DFT results

cubic NiPS (P2$_1$3, cubic), (100) facet, top layer PS, then 2 Ni / r²SCAN / atom-projected moment m of the Ni atoms closest to the surface: 0.00 Bohr magnetons
Ca3WO6 (R-3), interstitial O, in the growth that favours it most / r²SCAN with HSE06 band edges (remark: further charges may be stable) / formation energy at the VBM for charge state +1: 0.74 eV / formation energy at the VBM for charge state 0: 2.20 eV / formation energy at the VBM for charge state -1: 5.34 eV / formation energy at the VBM for charge state -2: 8.31 eV
low quartz (silicon(IV) oxide), C$_\text{O}$–Mg$_\text{Si}$ pair / HSE06 (remark: C_O–Mg_Si(+2) has rearranged away from the named sites; C_O–Mg_Si(+2) may not be converged; the host may rearrange around Mg_Si(+1); a lower state of Mg_Si(+1) may be missing) / pairing energy for E$_F$ at the VBM (positive means attraction): 7.52 eV
U2W3Si4 (P21/c), (001) surface, ending in half a plane of W over U / r²SCAN / E$_{vac}$ − E$_F$: 3.38 eV
Pt2SnSe6 (C2/m) / r²SCAN+rVV10 / 1L electron affinity: 4.51 eV / monolayer thickness excluding van der Waals radii: 3.02 Å / d$_{interlayer}$ (bulk): 5.83 Å / shortest interatomic distance between layers: 3.65 Å
sphalerite-type cadmium(II) telluride, Ga$_\text{Cd}$–Ga$_\text{Cd}$ pair / HSE06 / metastable (+2/+1) defect level above the top of the valence band: 1.33 eV / metastable (+2/+1) defect level below the bottom of the conduction band: 0.18 eV / metastable (+1/0) defect level above the top of the valence band: 1.34 eV / metastable (+1/0) defect level below the bottom of the conduction band: 0.18 eV
tetragonal YbRh$_2$Ge$_2$ (I4/mmm, tetragonal), (001) facet, top layer a half layer of Yb, then Ge / r²SCAN / E$_{vac}$ − E$_F$: 2.48 eV
monoclinic Sr$_2$Zn$_2$As$_3$ (C2/m, monoclinic), (001) facet, top layer Sr, then As / r²SCAN / out-of-plane displacement of outer strontium atoms (positive away from the slab centre): -0.19 Å